GGA-PBEsol predicts that a (10-10)-oriented Li3CeSb2 surface (P-3m1, #164) (11.8 Å film) has a work function of 3.51 eV.